## InGaZnO4 quenched into the amorphous state at 270 K ps⁻¹, O atom (bonded to 1 In and 2 Ga; 3.79 Å from the defect) at interstitial H (charge +1; as a hydroxyl; nearest metals Zn at 2.3 Å, In at 2.5 Å, Zn at 2.8 Å, In at 2.9 Å and Zn at 3.1 Å)
LAK on r2SCAN geometries results
remark: such values missed their lab check; a learned potential made the glass
quadrupole coupling C_Q of ¹⁷O: 3.54 MHz